First-principles data

Compound & System & Theory & Rise of the H (at 2.07 fs) [Å] & Rise of the H (at 4.69 fs) [Å] & Rise of the H (at 8.47 fs) [Å] & Rise of the H (at 13.69 fs) [Å] \\
\hline
Si(110), with one H on each top Si atom, then modified (added H: 1.6 per nm²) & recoil ejection of H from the surface, kick along the outward normal to the H atom, which has 1 H-Si bond to the surface and is outermost, 1.25 nm² cell at 0 K, one trajectory after a recoil of 3.901 eV & r2SCAN molecular dynamics & 0.53 & 1.05 & 1.56 & 2.04 \\